DFT results

- gaseous CF3CH=CF2, name: 1,1,3,3,3-pentafluoropropene: ωB97X-D3(BJ) r_min(C–F bond) 1.315 Å, longest bonded C–F distance 1.339 Å, shortest C–C bond length 1.321 Å, maximum C-C bond length 1.492 Å, bond distance d(C–H) 1.081 Å
- gaseous CF3CH=CHF, name: (E)-1,3,3,3-tetrafluoropropene: ωB97X-D3(BJ) r_min(C–F bond) 1.335 Å, longest bonded C–F distance 1.347 Å, bond distance d(C–H) 1.084 Å, shortest C–C bond length 1.319 Å, maximum C-C bond length 1.493 Å
- gaseous C7F8⁻, doublet, anion of: octafluorotoluene: ωB97X-D3(BJ) r_min(C–F bond) 1.360 Å, longest bonded C–F distance 1.401 Å, shortest C–C bond length 1.369 Å, maximum C-C bond length 1.483 Å
- gaseous CH2FCF3, name: 1,1,1,2-tetrafluoroethane: ωB97X-D3(BJ) r_min(C–F bond) 1.339 Å, longest bonded C–F distance 1.373 Å, bond distance d(C–H) 1.092 Å, d(C–C) 1.520 Å
- gaseous CHF2CF2, name: 1,1,2,2-tetrafluoroethyl radical: ωB97X-D3(BJ) r_min(C–F bond) 1.326 Å, longest bonded C–F distance 1.364 Å, d(C–C) 1.510 Å, bond distance d(C–H) 1.093 Å
- gaseous 1,3-C4F6, name: hexafluoro-1,3-butadiene: ωB97X-D3(BJ) r_min(C–F bond) 1.314 Å, longest bonded C–F distance 1.347 Å, shortest C–C bond length 1.327 Å, maximum C-C bond length 1.455 Å
- gaseous 1,3-C4F6⁺, doublet, cation of: hexafluoro-1,3-butadiene: ωB97X-D3(BJ) r_min(C–F bond) 1.272 Å, longest bonded C–F distance 1.313 Å, shortest C–C bond length 1.394 Å, maximum C-C bond length 1.405 Å